First-principles data

Crystal  Case  Theory  Remark  Result
one He atom on free-standing monolayer 1H-WS2 with two S vacancies, one in each face and as close as they can be  in its physisorption well  r2SCAN+rVV10  -  vertical distance from the central plane of the sheet 3.90 Å; in-plane radial distance r from the defect center 0.08 Å; atoms-in-molecules (Bader) charge of the helium atom -0.01 e; distance from the guest He to the nearest W atom in the sheet 4.21 Å; distance from the guest He to the nearest S atom in the sheet 3.80 Å; maximum atomic displacement Δr_max within the membrane 0.00 Å
one indium atom on a free-standing graphene sheet with a four-atom vacancy (a carbon atom and its three bonded neighbours removed)  where it lands  r2SCAN+rVV10  this method missed its lab check  out-of-plane distance from the center plane of the sheet 2.39 Å
one Cu atom on free-standing monolayer 1H-WS2 with a vacancy of one W and all its six S neighbours  where it lands  r2SCAN+rVV10  this method missed its lab check  out-of-plane distance from the center plane of the sheet 0.00 Å
Fe single atom on defective free-standing 1H-WS2 monolayer with one missing W atom  where it lands  r2SCAN+rVV10  this method missed its lab check  out-of-plane distance from the center plane of the sheet 0.00 Å
isolated Pb atom on substrate-free 1T-ZrS2 single layer with a cross-layer S vacancy pair on nearest-neighbour top and bottom sites  where it lands  r2SCAN+rVV10  this method missed its lab check  out-of-plane distance from the center plane of the sheet 2.66 Å
free-standing monolayer 1H-MoS2 with one Nb_Mo substitutional defect and one adsorbed Hf atom  at the transition state for passing through  r2SCAN+rVV10  -  out-of-plane distance from the center plane of the sheet 0.54 Å; electrons lost by Hf according to Bader charge analysis 1.72 e; Hirshfeld atomic spin moment, Hf 0.19 Bohr magnetons; total magnetic moment 1 Bohr magnetons; closest Hf–S distance 2.29 Å; closest Hf–Mo distance 2.50 Å
one Cu atom on free-standing pristine monolayer h-BN  where it lands  r2SCAN+rVV10  this method missed its lab check  out-of-plane distance from the center plane of the sheet 2.12 Å
single Cr atom on a freestanding h-BN sheet, one layer thick, with a divacancy  where it lands  r2SCAN+rVV10  this method missed its lab check  out-of-plane distance from the center plane of the sheet 0.77 Å
one Ti atom on free-standing pristine monolayer GaSe  where it lands  r2SCAN+rVV10  this method missed its lab check  out-of-plane distance from the center plane of the sheet 4.25 Å
Hf single atom on pristine GaSe monolayer, free-standing  where it lands  r2SCAN+rVV10  this method missed its lab check  out-of-plane distance from the center plane of the sheet 4.00 Å
Sb adatom on free-standing N-doped monovacancy graphene, with the 3 atoms around the C vacancy replaced by N  at the transition state for passing through  r2SCAN+rVV10  -  out-of-plane distance from the center plane of the sheet 0.09 Å; electrons lost by Sb according to Bader charge analysis 1.95 e; Hirshfeld atomic spin moment, Sb 0.00 Bohr magnetons; total magnetic moment 0 Bohr magnetons; closest Sb–N distance 1.99 Å; closest Sb–C distance 2.00 Å
free-standing monolayer 1H-MoS2 with a 21.8°, Mo-Mo-bonded 5-7 tilt boundary and one adsorbed Cr atom  where it lands  r2SCAN+rVV10  this method missed its lab check  out-of-plane distance from the center plane of the sheet 1.75 Å
single Cu atom on freestanding pristine monolayer 1T-HfS2  where it lands  r2SCAN+rVV10  this method missed its lab check  out-of-plane distance from the center plane of the sheet 1.93 Å
one Cu atom on free-standing pristine monolayer 1H-WSe2  at the transition state for passing through  r2SCAN+rVV10  -  out-of-plane distance from the center plane of the sheet 0.00 Å; electrons lost by Cu according to Bader charge analysis 0.09 e; Hirshfeld atomic spin moment, Cu 0.12 Bohr magnetons; total magnetic moment 1 Bohr magnetons; closest Cu–W distance 2.28 Å; closest Cu–Se distance 2.50 Å
one Li atom on free-standing monolayer 1H-MoS2 with O in place of both S atoms of one column  where it lands  r2SCAN+rVV10  this method missed its lab check  out-of-plane distance from the center plane of the sheet 2.72 Å
single K atom on a freestanding h-BN sheet, one layer thick, with a divacancy  where it lands  r2SCAN+rVV10  this method missed its lab check  out-of-plane distance from the center plane of the sheet 2.21 Å
isolated Zn atom on substrate-free 1T-HfS2 single layer with a cross-layer S vacancy pair on nearest-neighbour top and bottom sites  at the transition state for passing through  r2SCAN+rVV10  -  out-of-plane distance from the center plane of the sheet 0.16 Å; electrons lost by Zn according to Bader charge analysis -0.26 e; closest Zn–Hf distance 2.56 Å; energy cost of deforming the sheet 0.40 eV
Ag single atom on pristine InSe monolayer, free-standing  where it lands  r2SCAN+rVV10  this method missed its lab check  out-of-plane distance from the center plane of the sheet 4.27 Å
Rh single atom on suspended monolayer h-BN containing a four-atom vacancy cluster (B + 3 nearest neighbours)  where it lands  r2SCAN+rVV10  this method missed its lab check  out-of-plane distance from the center plane of the sheet 0.00 Å
isolated Pd atom on substrate-free 1T-SnS2 single layer with a cross-layer S vacancy pair on nearest-neighbour top and bottom sites  at the transition state for passing through  r2SCAN+rVV10  -  out-of-plane distance from the center plane of the sheet 0.44 Å; electrons lost by Pd according to Bader charge analysis -0.25 e; Hirshfeld atomic spin moment, Pd 0.00 Bohr magnetons; total magnetic moment 0 Bohr magnetons; closest Pd–S distance 2.40 Å; closest Pd–Sn distance 2.52 Å
single Na atom on a freestanding h-BN sheet, one layer thick, with a divacancy  at the transition state for passing through  r2SCAN+rVV10  -  out-of-plane distance from the center plane of the sheet 0.00 Å; electrons lost by Na according to Bader charge analysis 0.81 e; Hirshfeld atomic spin moment, Na 0.03 Bohr magnetons; total magnetic moment 1 Bohr magnetons; closest Na–N distance 2.01 Å; closest Na–B distance 2.27 Å
one S atom on suspended graphene with a hexagonal hexavacancy whose 6 edge carbons are substituted with N  where it lands  r2SCAN+rVV10  -  vertical distance from the central plane of the sheet 0.02 Å; atoms-in-molecules (Bader) charge of the sulfur atom 0.56 e; magnetic moment in the PAW sphere of S 0.52 μB; distance from the guest S to the nearest N atom in the sheet 1.72 Å; maximum atomic displacement Δr_max within the membrane 0.05 Å
Ir single atom on defective free-standing 1H-TaS2 monolayer with one missing Ta atom  where it lands  rev-vdW-DF2  the same calculation in r2SCAN+rVV10 missed its lab check  out-of-plane distance from the center plane of the sheet 1.41 Å
one Ne atom on unsupported pristine monolayer WS2 in the 1H phase  in its well within the opening  r2SCAN+rVV10  -  vertical distance from the central plane of the sheet 0.00 Å; atoms-in-molecules (Bader) charge of the neon atom -0.11 e; distance from the guest Ne to the nearest W atom in the sheet 2.12 Å; in-plane dilation Δr of the opening, as the mean displacement of the closest atoms away from the guest 0.29 Å; maximum atomic displacement Δr_max within the membrane 0.29 Å; total spin magnetic moment 0.00 Bohr magnetons
one He atom on free-standing monolayer 1H-MoS2 with two S vacancies, one in each face and as close as they can be  in its physisorption well  r2SCAN+rVV10  -  vertical distance from the central plane of the sheet 3.90 Å; in-plane radial distance r from the defect center 0.06 Å; atoms-in-molecules (Bader) charge of the helium atom -0.01 e; distance from the guest He to the nearest Mo atom in the sheet 4.21 Å; distance from the guest He to the nearest S atom in the sheet 3.80 Å; maximum atomic displacement Δr_max within the membrane 0.00 Å
single Cu adatom on free-standing pristine graphene  at the transition state for passing through  r2SCAN+rVV10  -  out-of-plane distance from the center plane of the sheet 0.49 Å; electrons lost by Cu according to Bader charge analysis 0.71 e; Hirshfeld atomic spin moment, Cu 0.09 Bohr magnetons; total magnetic moment 1 Bohr magnetons; closest Cu–C distance 1.86 Å; energy cost of deforming the sheet 12.89 eV
isolated Pt atom on substrate-free 1T-PtSe2 single layer with a cross-layer Se vacancy pair on nearest-neighbour top and bottom sites  where it lands  r2SCAN+rVV10  this method missed its lab check  out-of-plane distance from the center plane of the sheet 1.40 Å
free-standing monolayer 1H-MoS2 with a 21.8°, Mo-Mo-bonded 5-7 tilt boundary and one adsorbed Ta atom  where it lands  r2SCAN+rVV10  this method missed its lab check  out-of-plane distance from the center plane of the sheet 1.65 Å
single Cr atom on free-standing graphene with a 3-atom vacancy cluster (trivacancy)  where it lands  r2SCAN+rVV10  this method missed its lab check  out-of-plane distance from the center plane of the sheet 0.00 Å
one Ru atom on free-standing graphene with a six-atom hole (one ring) whose 6 rim atoms each carry one F  at the transition state for passing through  r2SCAN+rVV10  the highest hop lies on one face, not in the crossing  out-of-plane distance from the center plane of the sheet 1.81 Å; electrons lost by Ru according to Bader charge analysis 0.73 e; Hirshfeld atomic spin moment, Ru 2.15 Bohr magnetons; total magnetic moment 2 Bohr magnetons; closest Ru–C distance 1.99 Å; closest Ru–F distance 2.10 Å
Pb adatom on free-standing graphene with a divacancy  where it lands  r2SCAN+rVV10  this method missed its lab check  out-of-plane distance from the center plane of the sheet 2.10 Å
free-standing h-BN monolayer with one hexagonal ring removed and its 6 rim atoms each terminated with one H, plus one Sn adatom  at the transition state for passing through  r2SCAN+rVV10  -  out-of-plane distance from the center plane of the sheet 0.27 Å; electrons lost by Sn according to Bader charge analysis 0.47 e; Hirshfeld atomic spin moment, Sn 0.00 Bohr magnetons; total magnetic moment 0 Bohr magnetons; closest Sn–H distance 1.89 Å; closest Sn–B distance 2.29 Å